Simulation summary

1. Cl at the coincidence interface of Ru(0001) with β-Si3N4(0001), most open Ru site substituted (one solute per 1.58 nm²), 25:3 commensurate cells, misorientation 30°, Si3N4 strains 2.6% and 2.6%: DFT (r2SCAN) (remark: not checked against measurements; an idealized interface, with no sites tried inside the Si3N4) segregation energy from a substitutional site in bulk Ru (negative if bound) -2.70 eV
2. Co at the hcp Ru Σ7 (21-30)[0001] symmetric tilt GB, Ru-site substitution at the loosest site, GB area per solute 0.61 nm²: DFT (r2SCAN) (remark: this method missed its lab check) segregation energy from a substitutional site in bulk Ru (negative if bound) -0.15 eV